Task: estimate the r2SCAN meta-GGA result for monoclinic Ac<sub>5</sub>Sn<sub>2</sub>O<sub>12</sub> [C2/m].
Answer: DOS at the Fermi level (SOC included) 0.60 per eV per atom

Task: estimate the r2SCAN meta-GGA result for hexagonal Hf<sub>2</sub>VAl<sub>3</sub> [P6<sub>3</sub>/mmc].
Answer: DOS at the Fermi level (SOC included) 0.27 per eV per atom and cohesive energy including spin-orbit coupling 5.03 eV/atom

Task: estimate the r2SCAN+rVV10 result for orthorhombic Pu<sub>3</sub>I<sub>3</sub>Cl<sub>5</sub> [Amm2].
Answer: DOS at the Fermi level (SOC included) 0.93 per eV per atom

Task: estimate the r2SCAN meta-GGA result for orthorhombic LaIr<sub>2</sub>Ga<sub>3</sub> [Cmcm].
Answer: DOS at the Fermi level (SOC included) 0.43 per eV per atom

Q: What does r2SCAN+rVV10 give for monoclinic Na<sub>2</sub>TlNpBr<sub>8</sub> [P2/m]?
A: The DOS at the Fermi level (SOC included) is 0.10 per eV per atom.

Task: estimate the r2SCAN meta-GGA result for orthorhombic Ti<sub>12</sub>NbSn<sub>3</sub> [Pmmm].
Answer: DOS at the Fermi level (SOC included) 0.98 per eV per atom

Task: estimate the r2SCAN meta-GGA result for orthorhombic Sc<sub>6</sub>Ir<sub>5</sub>Zn [Immm].
Answer: DOS at the Fermi level (SOC included) 0.34 per eV per atom and cohesive energy including spin-orbit coupling 5.79 eV/atom

Task: estimate the r2SCAN meta-GGA result for La2Ni3AlSn4 [P-4m2].
Answer: DOS at the Fermi level (SOC included) 0.43 per eV per atom